Calculated properties

We ran WC on Hg3STe2 (Imm2) and found that its calculated band gap is 0.00 eV.